| compound | case | method | remark | r‡(Cl-Cl), bond cleaved in the reaction [Å] | lower bound on the imaginary frequency of the transition state [cm^-1] |
|---|---|---|---|---|---|
| (100)-(2×1) Si0.5Ge0.5 with one H on each dimer atom | etch step Cl2(g) → Cl (on a further Ge) + Cl (on a further Si), with the surface's Si-Ge parted (the first reaction of Cl2 near the Si-Ge dimer bond of (*Ge)2(*GeH)SiH), near the site: one Ge atom starts bonded to H at 1.54, Si at 2.40, Si at 2.41, Si at 2.44 Å, 1.22 nm² cell | r2SCAN+rVV10 | one random arrangement of the alloy | 2.26 | 119 |